Calculated properties

- Si–Si bond-breaking reaction in H2O solution between the HF$_{2}$⁻ anion and a corner SiF-Si unit of the H-saturated Si10 cage representing a silicon (111) facet, associative attack at 1 molar etchant, with 3 more water molecules included explicitly: ωB97M-V/SMD//B3LYP-D4 (remark: this method missed its lab check) gas-phase electronic contribution to ΔG‡ at 25 °C -36.9 kJ/mol, implicit solvation term in ΔG‡ (25 °C) 71.4 kJ/mol, contribution of the zero-point energy change to the free energy of activation at 25 °C -4.5 kJ/mol, thermal enthalpy part of the Gibbs energy barrier at 25 °C 0.6 kJ/mol, entropic contribution (−TΔS‡) to the Gibbs free energy of activation at 25 °C 53.7 kJ/mol
- AlAs (F-43m), γ-line for a rigid shift of 1/6[11-2] on the (111) plane, glide set, on the plane adjacent to a pre-existing intrinsic stacking fault, as in twinning: HSE06 on r2SCAN geometries (remark: not checked against measurements) unstable stacking fault energy γ$_{usf}$ relative to the perfect crystal, relaxed only along the fault normal 1369 mJ/m², total fault energy after complete slip with respect to the perfect lattice (normal relaxation only) 19.9 mJ/m²
- gaseous ZrCp, name: (cyclopentadienyl)zirconium: PBE0-D3(BJ)//ωB97X-D3(BJ) (remark: not checked against measurements) VDE of the anion 0.61 eV
- gaseous WF5(OiPr), name: pentafluoro(isopropoxo)tungsten: PBE0-D3(BJ)//ωB97X-D3(BJ) (remark: not checked against measurements; the ion is at best metastable) AIE 10.47 eV
- In-Ga-Zn oxide (amorphous, 1:2:1 metal atomic ratio), O atom (bonded to 1 In, 1 Ga and 1 Zn; 2.49 Å from the defect) at an O vacancy (charge +2; the missing O was bonded to 1 In and 2 Ga; nearest metals Ga at 2.1 Å, In at 2.4 Å, Ga at 2.5 Å, Ga at 3.2 Å and Ga at 3.4 Å): HSE06 on r2SCAN geometries (remark: such values missed their lab check; a learned potential made the glass) oxygen-17 quadrupolar coupling C_Q 4.63 MHz
- In-Ga-Zn oxide (amorphous, 1:4:1 metal atomic ratio), O atom (bonded to 4 Ga; 3.60 Å from the defect) at an O vacancy holding one H (charge -1; as H on metal; the missing O was bonded to 3 Ga; nearest metals Ga at 1.8 Å, Ga at 2.2 Å, Ga at 2.4 Å, Ga at 2.8 Å and Zn at 3.2 Å): r2SCAN (remark: not checked against measurements; a learned potential made the glass; it may ionize in a larger cell; metals trap two of the electrons, and in HSE06 such forms are almost never as stable as charge +1; without the cell's charged background, about 0.2 eV higher per unit of positive charge; with the core hole its sign may differ) initial-state ΔBE(O 1s) vs. the O mean in the defect-free film -0.54 eV, initial-state O 1s core-level shift (CLS) from the same atom's binding energy in the pristine structure -0.20 eV
- OH-covered wurtzite CoO(0001) (5.7 bridging OH/nm²) as a model for the native oxide on Co, reaction O-H* + HfCl4 → O-HfCl3* + HCl at a full inhibitor layer of acetylacetone (enol) (bound by Hacac + OH* → C5H7O2* + H2O; 2.8 per nm²), 10 Pa gas pressure, 1.40 nm² cell: transition-state theory on HSE06-D3(BJ)//r2SCAN+rVV10 (remark: not checked against measurements; from a constrained structure, not a true saddle; the products lie above the transition state; with estimated vibrations) log10 of the net turnover frequency in s⁻¹ at 150 °C, neglecting competing reactions 3.1, log10 of the net turnover frequency in s⁻¹ at 250 °C, neglecting competing reactions 4.1, log10 of the net turnover frequency in s⁻¹ at 350 °C, neglecting competing reactions 4.1
- a free-standing (001) film of 3 cation layers cut from polar orthorhombic (Pca21) HfO2, polar axis c, with 1 × (OH⁻ added on the positive face and H⁺ added on the negative face) per 26 Å² cell: r2SCAN+rVV10 (remark: not checked against measurements) E$_{surf}$ (mean of both faces, relative to the crystal and free H2O at 0 K) 1.55 J/m², energy with respect to the bulk monoclinic (P21/c) phase and isolated H$_{2}$O at 0 K 888.9 meV per cation, energy of the uncleaved crystal above the bulk monoclinic phase (space group P21/c) 44.8 meV per cation, reaction energy relative to the bare film per pair of charges added to the surfaces, with uptake of H$_{2}$O (negative if favorable) -3.745 eV
- one Y atom on free-standing graphene with a trivacancy: RPBE on r2SCAN+rVV10 geometries (remark: not checked against measurements; leaving the opening costs more) out-of-plane migration barrier through the layer from the landing site 0.74 eV
- Rh(acac)(cod) adsorbed on Rh(111) precovered with 10.2 Si per nm², 1.57 nm² cell, acac: acetylacetonate, cod: 1,5-cyclooctadiene: optB88-vdW//rev-vdW-DF2 (remark: the same calculation in rev-vdW-DF2 missed its lab check on clean surfaces; a bond is so stretched that an adsorbate may be little more than its pieces; an adsorbed state may be short-lived; it binds differently on the clean surface) coverage-induced change in adsorption energy from the clean surface (positive if weaker) -1.06 eV
- anatase TiO$_{2}$, N–H defect pair (N$_{\mathrm{O}}$–H$_{\mathrm{i}}$), net charge 0 e: r2SCAN (remark: such values missed their lab check) initial-state O 1s BE shift vs. the perfect crystal (avg. of 2 atoms, 2.4 Å from defect center) -0.06 eV, initial-state O 1s BE shift vs. the perfect crystal (avg. of 3 atoms, 2.7 Å from defect center) -0.03 eV, initial-state O 1s BE shift vs. pristine bulk (one atom, 2.9 Å from defect center) 0.04 eV, initial-state O 1s BE shift vs. the perfect crystal (avg. of 2 atoms, 3.1 Å from defect center) -0.01 eV, initial-state O 1s BE shift vs. the perfect crystal (avg. of 2 atoms, 3.3 Å from defect center) 0.08 eV
- unfunctionalized (10-10) face of ZnO in the wurtzite structure, surface O atom (bonded to 3 Zn, and to Hf of the adsorbate; 1.1 Å below the adsorbate-free surface's top heavy atom; one of 2 alike) beside the adsorbed product of the step Hf(NMe2)3* → Hf(NMe2)2* + NMe2* (earlier: Hf(NMe2)4 dissociates at its bond to NMe2), at a coverage of 0.75/nm²: r2SCAN ΔSCF on r2SCAN+rVV10 geometries (remark: its lab check passed, but had no case like this; the product may have lower forms) O 1s core-level binding energy (CLBE, from the surface's pre-adsorption vacuum level, aligned to one measured peak) 535.54 eV, ΔE$_{B}$(O 1s) relative to the substrate line 0.07 eV, O 1s CLS in the initial-state approximation, relative to the substrate peak -0.04 eV, relaxation contribution to the O 1s chemical shift with respect to the substrate peak 0.11 eV
- CF$_{3}$CH$_{2}$OH adsorbate on a hydroxylated α-Al$_{2}$O$_{3}$(0001) surface with a bridging OH coverage of 15.3 per nm², 0.73 intact molecules per nm²: RPBE-D3//r2SCAN+rVV10 (remark: not checked against measurements) adsorption energy E$_{ads}$ (negative = exothermic) -0.82 eV
- w-GaN with 41.7% Sc on the cation sublattice, ordered as complete columns parallel to c, variable-cell relaxation to zero stress, Ga$_{28}$Sc$_{20}$N$_{48}$ supercell, single-domain state: HSE06 (remark: the same calculation in r2SCAN+rVV10 missed its lab check) piezoelectric modulus d$_{33}$ 14.6 pm/V, piezoelectric modulus d$_{31}$ -5.5 pm/V, piezoelectric modulus d$_{15}$ -2.7 pm/V, effective piezoelectric coefficient d33,f of a clamped film along c 8.45 pm/V
- isolated neutral Al–Si atom pair, lowest-energy state found, ratio of the interatomic potential to the unscreened nuclear repulsion: scalar-relativistic r2SCAN (remark: not checked against measurements) screening function at an interatomic distance of 0.4 Å 0.135, screening function at an interatomic distance of 0.45 Å 0.117, screening function at an interatomic distance of 0.5 Å 0.101, screening function at an interatomic distance of 0.6 Å 0.0685, screening function at an interatomic distance of 0.7 Å 0.0471, screening function at an interatomic distance of 0.8 Å 0.0335
- tetragonal rutile SnO$_{2}$, N–H defect pair (N$_{\mathrm{O}}$–H$_{\mathrm{i}}$), charge 0, atom: N with 1 H at 1.03 Å, 3 Sn at 2.10 to 2.12 Å and 1 O at 2.69 Å, part of the defect: r2SCAN N Bader charge q (ground state) -1.48 e
- the reaction CpH* → (Cp)* + H* on Al-terminated RuAl(100): rev-vdW-DF2 d$_{TS}$(C-H), breaking bond 1.69 angstrom, ν‡ (magnitude of the imaginary frequency, fixed slab) 650 cm⁻¹, Q$_{ads}$^TS (Bader, net) -1.53 e, ZPE correction to the forward barrier -0.14 eV
- InGaZnO$_{4}$ in a low-density amorphous state at 5.24 g/cm³, Ga atom (neighbours O at 1.88, 1.88 and 1.88 Å; H at 1.67 Å; nearest metal In at 3.07 Å; 1.67 Å from the defect) at an O vacancy holding one H (charge +1; as H on metal; the missing O was bonded to 1 In, 2 Ga and 1 Zn; nearest metals Ga at 2.0 Å, Ga at 2.0 Å, Zn at 2.1 Å, In at 2.4 Å and Zn at 3.7 Å): LAK ΔSCF on r2SCAN geometries (remark: not checked against measurements; a learned potential made the glass; the structure isn't a minimum in HSE06; without the cell's charged background, about 0.2 eV higher per unit of positive charge) ΔBE(Ga 2p) relative to the Ga mean in the defect-free film 0.22 eV
- hydrolytic cleavage of the silicon–carbon bond in Si(CH$_{2}$SiH$_{3}$)$_{2}$(OH)-CH$_{2}$SiH$_{3}$ (a molecular model for SiC or SiCO) by H$_{3}$O⁺ in aqueous acid, 1 M etchant, +3 explicit H2O, dissociative route: ωB97M-V/SMD//B3LYP-D4 (remark: this method missed its lab check; probably too high, as the hydronium must stay beside the bond) electronic energy of the third intermediate relative to the separated reactants (with the bond broken and nothing in its place) 53.0 kJ/mol, electronic energy of the exit-channel complex relative to the separated-reactant asymptote -108.6 kJ/mol
- the aqueous equilibrium [SnCl2(OH)2(H2O)2] + Cl⁻ + H⁺ ⇌ [SnCl3(OH)(H2O)2] + H2O: ωB97M-V/SMD//B3LYP-D4 with 12 explicit outer waters plus a DLPNO-CCSD(T) correction found without them (remark: not checked against measurements, and ωB97M-V/SMD's mean absolute error on binding constants is 1.8 log units) decimal logarithm of the equilibrium constant K at 25 °C 4.7
- (101) face of alpha-cristobalite SiO$_{2}$ with 2.4 O-bound trimethylsilyl groups and 2.4 OH groups per square nanometre, surface O atom (bonded to 2 Si; 2.7 Å below the surface's top heavy atom; one of 4 alike): r2SCAN on r2SCAN+rVV10 geometries (remark: one of several forms of this termination) ground-state QTAIM charge of O -1.63 e, Q$_{Bader}$ of O (final state, incl. core-hole charge) -0.91 e, spread of the O 1s initial-state shifts across like atoms (highest minus lowest) 0.19 eV
- (001)-oriented monoclinic HfO$_{2}$ between (001)-oriented Ti$_{3}$AlC electrodes, model's only O atom bonded to three Hf and one Ti in the monoclinic HfO2(001) in a stack: PBEsol on r2SCAN geometries (remark: atoms' shifts narrowly missed their lab check; one small model of the interface; the stack's own moments are left out; the shift's zero is unsure by a few tenths of an eV) initial-state O 1s binding-energy shift (relative to the mean line 3 to 5.5 Å from the metal in the monoclinic HfO2(001)) -0.04 eV
- ferroelectric t-BaTiO$_{3}$(001) (P4mm) between (001)-oriented iridium plates with no voltage across them, 16 cation planes thick, ending in TiO2 below and BaO above, fcc Ir strained to fit the film, abrupt single-domain model, polarized toward the top interface, planes counted from the interface that the polarization points away from: r2SCAN+rVV10 (remark: not checked against measurements) mean Bader charge per cation in cation plane 13 2.28 e, mean Bader charge per cation in cation plane 14 1.57 e, mean Bader charge per cation in cation plane 15 2.27 e, mean Bader charge per cation in cation plane 16 1.54 e
- the gas-phase dissociation In(EtCp)Me → InMe + EtCp: B2GP-PLYP-D3(BJ)//ωB97X-D3(BJ) (remark: not checked against measurements) BDE at 0 K 1.22 eV
- monoclinic (P21/c) HfO2 with Y on 6.25% of the cation sites, Ce on 3.12% of the cation sites and compensating vacancies on 1.56% of the O sites, stress-free, one quasi-random Hf29Y2CeO63 cell: PBEsol shortest pseudocubic lattice parameter 5.127 angstrom, length of the middle pseudocubic axis 5.196 angstrom, pseudocubic long-axis length 5.289 angstrom
- a-Si$_{3}$N$_{4}$ with 4.3 NH$_{2}$/nm² and 4.3 NH/nm², reaction N-H* + Hf(NMe2)4 → N-Hf(NMe2)3* + HNMe2 (Hf(NMe2)4 = tetrakis(dimethylamido)hafnium) at a full inhibitor layer of methanesulfonic acid (bound by MeSO3H + NH2* → CH3SO3* + NH3; 3.4 per nm²), less one molecule per cell,, A = 1.16 nm² per cell: optB88-vdW//r2SCAN+rVV10 (remark: not checked against measurements; its edge-sharing tetrahedra may be unusually reactive; one patch of a glass that a learned potential made; the slab has a lower form) E$_{TS}$ − E(separated reactants) 0.19 eV, transition-state energy relative to the adsorbed state 1.40 eV, increase in TS energy caused by the inhibitor, relative to the uninhibited surface, each at its best site 1.13 eV, reaction energy with the products still adsorbed, referenced to the separated reactants -0.14 eV, reaction energy from the separated reactants to the separated products -0.24 eV
- gas-phase dissociative electron attachment e⁻ + VCl3(NMe2) → VCl2(NMe2)⁻ + Cl: ωB97M-V//ωB97X-D3(BJ) (remark: not checked against measurements) reaction threshold energy from thermochemistry at 0 K 1.29 eV
- 4H-SiC (P6$_{3}$mc), C–H defect pair (C$_{\mathrm{Si}}$–H$_{\mathrm{i}}$), lowest-energy structure taken separately for each charge: r2SCAN (remark: not checked against measurements) relaxation volume ΔV$_{rel}$ of the 0 charge state -2.7 Å^3, slope of the defect formation energy versus biaxial strain in the (001) plane (tensile positive) for charge state 0 1 meV/%, minimum ∂E$_{form}$/∂ε over orientations, uniaxial tension along [100] with lateral relaxation, charge state 0 -58 meV/%, dE_f/dε for uniaxial stress ∥ [100] (ε > 0 in tension, q = 0, max. over orientations) 116 meV/%
- F replacing O in the TiN(001) / a-ZrO$_{2}$ / TiN(001) stack with 5.2 O atoms per nm² in excess, 1.9 Å from the outermost electrode layer at interface 1, site with 1 Ti + 2 Zr nearest neighbours, areal density 8.6×10¹³ cm⁻²: HSE06 (remark: one site in one model; not checked against measurements) defect formation energy at the electrode Fermi level, referenced to F$_{2}$ and O$_{2}$ molecules -0.32 eV
- CHC(C)C(CH$_{3}$)CO* dissociation into CCC(CH$_{3}$)CO* and CH* on Ru(10-15): r2SCAN+rVV10//rev-vdW-DF2 (remark: not checked against measurements) ΔE$_{r}$ (each adsorbed species calculated separately) -0.46 eV
- second intermediate in the aqueous cleavage of the In-O bond of [In(OH)3-OSi(OH)3]⁻ (a cluster model of a silicate of In) by F⁻, 3 further explicit waters, etchant at 1 mol/L, a path on which the metal first binds the new group; at this point: with the bond whole and a new group other than water on the metal: ωB97M-V/SMD//B3LYP-D4 (remark: continuum solvation is poor at so high a charge) Wiberg bond order (WBO) of the indium–oxygen bond to the leaving group 0.14, central In atomic charge (IAO) 1.52 e, IAO charge q(O) of the leaving atom -0.91 e, Wiberg bond index (WBI) for the new In-F bond 0.39
- anosovite-type Ta$_{3}$N$_{5}$, Cu interstitial defect (Cu$_{\mathrm{i}}$): HSE06 (remark: a lower state may be missing; this method missed its lab check on levels) no-phonon line energy for electron trapping by the defect in charge state +2 1.71 eV, Franck–Condon relaxation energy on electron trapping by the +2 charge state 0.59 eV, avg. phonon energy (e⁻ capture at q = +2) 62 meV, lower bound on the Huang–Rhys factor S for electron capture in charge state +2 9.4, classical CC-diagram barrier to nonradiative electron trapping by a defect of charge +2 0.54 eV, PL band maximum ħω_max for radiative capture of a CBM electron in charge state +2 1.12 eV